Calculated properties

[r²SCAN+rVV10] rubidium gold scandium telluride (RbAuScTe3) [P2_1/m], 197Au Mössbauer spectrum: quadrupole splitting ΔEQ of Au = -1.30 mm/s, Au-site Vzz = -12.2 ×10²¹ V/m², asymmetry parameter η of the Au EFG tensor = 0.13